Crystal & Space group & Functional & Result \\
\hline
Y2Bi3O6I3 & Fmm2 & r2SCAN+D4 & volume 22.2 Å³/atom \\
CaSiP & Pnma, orthorhombic & LAK & formation energy -0.70 eV/atom \\
Rb$_2$HgTe$_2$ & Ibam, orthorhombic & r2SCAN+rVV10 & calculated least direct gap 2.16 eV \\
TaIrSi & P$\bar{6}$2m, hexagonal & DFT (r2SCAN) & density 15.07 g/cm³; energy above competing phases 114 meV/atom; cohesive energy 7.35 eV/atom; states at Fermi level 0.69 per eV per atom \\